Calculated properties

## gas-phase reaction TiCp(NMe2)3 + HF → TiCpF(NMe2)2 + HNMe2
ωB97M-V//PBE0-D3(BJ) results
remark: not checked against measurements
heat of reaction at 298 K (ΔH, negative if exothermic): -113.9 kJ mol⁻¹
ΔG (298 K, 1 bar): -123 kJ mol⁻¹
ΔG (500 K, 1 bar): -131 kJ mol⁻¹
ΔG (700 K, 1 bar): -137 kJ mol⁻¹

## the gas-phase reaction SiH3Cl → SiHCl + H2
ωB97M-V//PBE0-D3(BJ) results
remark: not checked against measurements
ΔH$_{rxn}$ at 298 K: 191.5 kJ mol⁻¹

## vapor-phase conversion of Nb(CH$_{3}$)$_{3}$Cl$_{2}$ and Si$_{2}$H$_{6}$ into NbH(CH$_{3}$)$_{2}$Cl$_{2}$ and CH$_{3}$SiH$_{2}$SiH$_{3}$ by exchange of ligands
PW6B95-D3(BJ)//ωB97X-D3(BJ) results
remark: not checked against measurements
heat of reaction ΔH at 298 K: -6.3 kJ mol⁻¹

## bimolecular gas-phase abstraction step H + SiH$_{3}$N(CH$_{3}$)$_{2}$ → SiH$_{2}$N(CH$_{3}$)$_{2}$ + H$_{2}$
PBE0-D3(BJ)//ωB97X-D3(BJ) results
heat of reaction ΔH at 298 K: -63.0 kJ mol⁻¹

## the gas-phase reaction MoCl4 + NH3 → MoCl3(NH2) + HCl
ωB97M(2)//PBE0-D3(BJ) results
remark: not checked against measurements
heat of reaction at 298 K (ΔH, negative if exothermic): 44.9 kJ mol⁻¹

## gas-phase reaction GeMe3(OiPr) → GeHMe3 + Me2CO
ωB97M-V//PBE0-D3(BJ) results
remark: not checked against measurements
heat of reaction at 298 K (ΔH, negative if exothermic): 89.9 kJ mol⁻¹
ΔG (298 K, 1 bar): 39 kJ mol⁻¹
ΔG (500 K, 1 bar): 4 kJ mol⁻¹
ΔG (700 K, 1 bar): -31 kJ mol⁻¹

## gas-phase reaction GaH2(iBu) → GaH + isobutane
r2SCAN-D4//PBE0-D3(BJ) results
remark: not checked against measurements
heat of reaction at 298 K (ΔH, negative if exothermic): 58.2 kJ mol⁻¹

## gas-phase reaction RuO4 + Si(OH)(CH3)(OSiH3)2 → RuO3(OSi(CH3)(OSiH3)2)(OH), second reactant: a molecular model of a silanol beside a methyl; surface modeled: a low-k organosilicate
ωB97M-V//ωB97X-D3(BJ) results
remark: not checked against measurements; a species has a lower, rearranged form
heat of reaction ΔH at 298 K: 96.4 kJ mol⁻¹
reaction Gibbs energy Δ$_{r}$G at 100 °C and 1 bar: 164.7 kJ mol⁻¹
reaction Gibbs energy Δ$_{r}$G at 200 °C and 1 bar: 183.6 kJ mol⁻¹
reaction Gibbs energy Δ$_{r}$G at 300 °C and 1 bar: 202.3 kJ mol⁻¹
reaction Gibbs energy Δ$_{r}$G at 400 °C and 1 bar: 221.0 kJ mol⁻¹

## gas-phase reaction ZnCl2 + H2S → ZnCl(SH) + HCl
ωB97M(2)//PBE0-D3(BJ) results
remark: not checked against measurements
heat of reaction at 298 K (ΔH, negative if exothermic): 29.3 kJ mol⁻¹

## the gas-phase reaction Zn(N(CH3)2)(C2H5) → Zn(C2H5) + N(CH3)2
PBE0-D3(BJ) results
remark: not checked against measurements
ΔH$_{rxn}$ at 298 K: 267.3 kJ mol⁻¹
reaction entropy at 298 K and 1 bar: 167 J/(mol K)

## addition reaction WOF₄ + H₂O → W(OH)₂F₄ in the gas phase
CCSD(T)//ωB97X-D3(BJ) results
remark: not checked against measurements
heat of reaction ΔH at 298 K: 1.3 kJ mol⁻¹

## gas-phase reaction SiH3(OPh) → SiH2 + phenol
ωB97M-V//PBE0-D3(BJ) results
remark: not checked against measurements
heat of reaction at 298 K (ΔH, negative if exothermic): 303.8 kJ mol⁻¹
ΔG (298 K, 1 bar): 257 kJ mol⁻¹
ΔG (500 K, 1 bar): 224 kJ mol⁻¹
ΔG (700 K, 1 bar): 191 kJ mol⁻¹